DFT results

Formula & Case & Functional & Remark & Electromechanical coupling kt² [%] \\
\hline
wurtzite ZnO with Be on 25% of the cation sites & (0001) film at 0% biaxial strain, one quasi-random Zn36Be12O48 cell & r²SCAN+rVV10 & not checked against measurements & 5.5 \\
wurtzite-type AlN with zinc substituted on 16.7% and zirconium on 16.7% of the cation sites & (0001) layer biaxially strained by +3%, one Al$_{32}$Zn$_{8}$Zr$_{8}$N$_{48}$ quasirandom cell, no configurational averaging & DFT-LDA & the same calculation in r2SCAN+rVV10 missed its lab check & 26.3 \\
wurtzite-type GaN with magnesium substituted on 16.7% and hafnium on 16.7% of the cation sites & zero pressure, one Ga$_{32}$Mg$_{8}$Hf$_{8}$N$_{48}$ SQS & HSE06 hybrid DFT & not checked against measurements & 9.0 \\
wurtzite Al$_{0.75}$Sc$_{0.25}$N with 2.08% Y on the cation sublattice & zero pressure, one Al$_{35}$Sc$_{12}$YN$_{48}$ SQS & r2SCAN meta-GGA & the same calculation in r2SCAN+rVV10 missed its lab check & 14.8 \\
wurtzite-type GaN with zinc substituted on 4.17% and silicon on 4.17% of the cation sites & zero pressure, one Ga$_{44}$Zn$_{2}$Si$_{2}$N$_{48}$ SQS & r²SCAN+rVV10 & not checked against measurements & 1.6 \\
wurtzite GaN with 41.7% Sc on the cation sublattice & (0001) layer biaxially strained by +2%, one Ga$_{28}$Sc$_{20}$N$_{48}$ quasirandom cell, no configurational averaging & DFT (PBEsol) & not checked against measurements & 28.3 \\
wurtzite-type AlN with calcium substituted on 16.7% and titanium on 16.7% of the cation sites & (0001) layer biaxially strained by -2%, one Al$_{32}$Ca$_{8}$Ti$_{8}$N$_{48}$ quasirandom cell, no configurational averaging & r2SCAN meta-GGA & the same calculation in r2SCAN+rVV10 missed its lab check & 3.4 \\
wurtzite GaN with Sc on 16.7% of the cation sites & (0001) film at -1% biaxial strain, one quasi-random Ga40Sc8N48 cell & DFT-LDA & not checked against measurements & 2.9 \\
wurtzite AlN with 8.33% B on the cation sublattice & (0001) layer biaxially strained by +1%, one Al$_{44}$B$_{4}$N$_{48}$ quasirandom cell, no configurational averaging & DFT-LDA & the same calculation in r2SCAN+rVV10 missed its lab check & 9.4 \\
wurtzite AlN with 4.17% B on the cation sublattice & (0001) layer biaxially strained by -2%, one Al$_{46}$B$_{2}$N$_{48}$ quasirandom cell, no configurational averaging & r²SCAN+rVV10 & this method missed its lab check & 3.2 \\
Hf-substituted wurtzite Al$_{0.75}$Sc$_{0.25}$N (cation-site fraction 18.8%) with compensating cation vacancies (cation-site fraction 6.25%) & zero pressure, one Al$_{24}$Sc$_{12}$Hf$_{9}$N$_{48}$ SQS & r²SCAN+rVV10 & this method missed its lab check & 30.2 \\
wurtzite Al$_{0.67}$Sc$_{0.33}$N with 16.7% Ga on the cation sublattice & (0001) layer biaxially strained by +1%, one Al$_{24}$Sc$_{16}$Ga$_{8}$N$_{48}$ quasirandom cell, no configurational averaging & DFT-LDA & the same calculation in r2SCAN+rVV10 missed its lab check & 28.4 \\
wurtzite-type AlN with zinc substituted on 16.7% and vanadium on 8.33% of the cation sites & zero pressure, one Al$_{36}$Zn$_{8}$V$_{4}$N$_{48}$ SQS & HSE06 hybrid DFT & the same calculation in r2SCAN+rVV10 missed its lab check & 5.0 \\
wurtzite-type AlN with calcium substituted on 16.7% and vanadium on 8.33% of the cation sites & zero pressure, one Al$_{36}$Ca$_{8}$V$_{4}$N$_{48}$ SQS & DFT-LDA & the same calculation in r2SCAN+rVV10 missed its lab check & 9.7 \\
wurtzite AlN with Sc on 27.1% of the cation sites & (0001) film at -1% biaxial strain, one quasi-random Al35Sc13N48 cell & r²SCAN+rVV10 & this method missed its lab check & 12.0 \\
wurtzite ZnO with 41.7% Ca on the cation sublattice & zero pressure, one Zn$_{28}$Ca$_{20}$O$_{48}$ SQS & DFT-LDA & not checked against measurements & 36.0 \\
wurtzite Al$_{0.67}$Sc$_{0.33}$N with 8.33% Y on the cation sublattice & (0001) layer biaxially strained by -3%, one Al$_{28}$Sc$_{16}$Y$_{4}$N$_{48}$ quasirandom cell, no configurational averaging & DFT (PBEsol) & the same calculation in r2SCAN+rVV10 missed its lab check & 11.1 \\
wurtzite AlN with Be on 4.17% of the cation sites and Sn on 4.17% of the cation sites & stress-free, one quasi-random Al44Be2Sn2N48 cell & r2SCAN meta-GGA & the same calculation in r2SCAN+rVV10 missed its lab check & 6.2 \\
wurtzite GaN with Be on 25% of the cation sites and Sn on 25% of the cation sites & stress-free, one quasi-random Ga24Be12Sn12N48 cell & DFT-LDA & not checked against measurements & 3.2 \\
wurtzite AlN with Hf on 8.33% of the cation sites and C on 8.33% of the anion sites & stress-free, one quasi-random Al44Hf4C4N44 cell & r²SCAN+rVV10 & this method missed its lab check & 10.6 \\
wurtzite AlN with Sb on 33.3% of the cation sites & stress-free, one quasi-random Al32Sb16N48 cell & DFT (PBEsol) & the same calculation in r2SCAN+rVV10 missed its lab check; the gap is narrow, which makes responses unsure; linear only in small fields; functionals disagree widely & 1.9 \\
wurtzite GaN with In on 16.7% of the cation sites & stress-free, one quasi-random Ga40In8N48 cell & HSE06 hybrid DFT & not checked against measurements & 2.1 \\
wurtzite-type AlN with zinc substituted on 16.7% and tantalum on 8.33% of the cation sites & zero pressure, one Al$_{36}$Zn$_{8}$Ta$_{4}$N$_{48}$ SQS & DFT-LDA & the same calculation in r2SCAN+rVV10 missed its lab check & 8.6 \\
wurtzite-type GaN with magnesium substituted on 8.33% and hafnium on 8.33% of the cation sites & zero pressure, one Ga$_{40}$Mg$_{4}$Hf$_{4}$N$_{48}$ SQS & DFT-LDA & not checked against measurements & 4.6 \\
wurtzite Ga$_{0.75}$Sc$_{0.25}$N with 8.33% Lu on the cation sublattice & zero pressure, one Ga$_{32}$Sc$_{12}$Lu$_{4}$N$_{48}$ SQS & r²SCAN+rVV10 & not checked against measurements & 11.7 \\
wurtzite Al$_{0.83}$Sc$_{0.17}$N with 33.3% Ga on the cation sublattice & zero pressure, one Al$_{24}$Ga$_{16}$Sc$_{8}$N$_{48}$ SQS & r2SCAN meta-GGA & the same calculation in r2SCAN+rVV10 missed its lab check & 7.0 \\
wurtzite-type AlN with zinc substituted on 8.33% and zirconium on 8.33% of the cation sites & (0001) layer biaxially strained by -3%, one Al$_{40}$Zn$_{4}$Zr$_{4}$N$_{48}$ quasirandom cell, no configurational averaging & r²SCAN+rVV10 & this method missed its lab check & 3.8 \\
wurtzite-type AlN with calcium substituted on 8.33% and germanium on 8.33% of the cation sites & zero pressure, one Al$_{40}$Ca$_{4}$Ge$_{4}$N$_{48}$ SQS & HSE06 hybrid DFT & the same calculation in r2SCAN+rVV10 missed its lab check & 6.7 \\
wurtzite-type AlN with zinc substituted on 16.7% and germanium on 16.7% of the cation sites & zero pressure, one Al$_{32}$Zn$_{8}$Ge$_{8}$N$_{48}$ SQS & r2SCAN meta-GGA & the same calculation in r2SCAN+rVV10 missed its lab check & 3.3 \\
wurtzite Al$_{0.67}$Sc$_{0.33}$N with 4.17% of the anions replaced by P & zero pressure, one Al$_{32}$Sc$_{16}$P$_{2}$N$_{46}$ SQS & r2SCAN meta-GGA & the same calculation in r2SCAN+rVV10 missed its lab check & 13.6 \\
Ti-substituted wurtzite Zn$_{0.67}$Mg$_{0.33}$O (cation-site fraction 2.08%) with compensating cation vacancies (cation-site fraction 2.08%) & zero pressure, one Zn$_{30}$Mg$_{16}$TiO$_{48}$ SQS & r2SCAN meta-GGA & not checked against measurements & 13.0 \\
wurtzite AlN with In on 25% of the cation sites, with the dopants filling adjacent basal planes in turn & stress-free, Al36In12N48 cell & HSE06 hybrid DFT & the same calculation in r2SCAN+rVV10 missed its lab check & 4.4 \\